Computed values

Compound, System, Functional, Remark, Shortest bond from adsorbate O to surface Hf [angstrom], Largest change in oxygen-hydrogen bond length on adsorption [angstrom]
"OH adsorbed on aminated monoclinic HfO2(001), with 3.8 bridging NH2 and 3.8 bridging OH per nm²", "coverage 0.95 × 10¹⁴ cm⁻², molecular state", r2SCAN+rVV10, "the surface is metastable, as it has a lower form", 2.11, -0.008